DFT results

hybrid DFT (HSE06) run on La₂Be₂SiO₇ (space group P2₁) finished: E_form = -3.20 eV per atom
r2SCAN+U run on TaV2O6(PO4) (space group P4/n) finished: magnetic moment per atom = 0.00 μ_B/atom
HSEsol, of the electrons alone, at long wavelengths run on BaYTiN3 (space group C2/c) finished: linear birefringence = 0.153, n = 2.675
G0W0 from r2SCAN run on Au₅Zn₄Al (space group P4/mmm), start: r²SCAN finished: G0W0 electron lifetime at 2 eV = 22.5 fs, hot-electron inelastic mean free path at 2 eV calculated with G0W0 = 23.6 nm, hot-hole lifetime at 2 eV (G0W0) = 16.3 fs, hole λ_inel (2 eV, G₀W₀) = 16.9 nm, hot-electron inelastic mean free path at 5 eV calculated with G0W0 = 5.1 nm
a thermal average over PBEsol's bands (fitted to HSE06's, with spin-orbit coupling) run on 2H-molybdenum diselenide finished: m*_cond (electrons, HSE06 bands) = 0.590 m_0
DFT (r2SCAN) run on B2O3NH3 (space group R3) finished: E_form = -1.57 eV per atom
DFT (r2SCAN) run on Li₈Mg₄Hg₃ZnP₈ (space group P4̄m2) finished: volume per atom = 18.0 Å3/atom
AMSET without the carriers' screening of phonons (r2SCAN's bands fitted to HSE06's, with spin-orbit coupling) run on HgSe₃ (space group C2), temperature: 600, bands: hse06, carriers: electrons, doping: 19 finished: μ_e (AMSET, 600 K) = 8 cm²/(V s), electron drift mobility along the second-best axis at T = 600 K from AMSET = 7 cm²/(V s), POP share of the total electron scattering rate at 600 K (pure crystal) = 86 %, intrinsic electron–polar-phonon scattering rate at 600 K = 167.8 per ps, electron drift mobility μ computed using AMSET at a carrier density of 10¹⁹ cm⁻³ and 600 K = 7 cm²/(V s), n-type electrical conductivity from AMSET at a carrier density of 10¹⁹ cm⁻³ and T = 600 K = 11 S/cm
DFT (r2SCAN) run on Li₂La₂Pr₄Ga (space group I4/mmm) (remark: 4f moments left out; the magnetic order is undecided) finished: magnetic moment per atom = 0.27 μ_B/atom
DFT (r2SCAN) run on MnAl₆C₄(0001) (space group P3̄m1) finished: surface energy per unit area = 1.21 J/m^2
DFT (r2SCAN) run on Tl₂ZnTe₂(110) (space group Ibam) finished: surface energy per unit area = 0.17 J/m^2
DFT (r2SCAN) run on LaRh3O6 (space group Pnma) finished: bulk modulus B = 198 GPa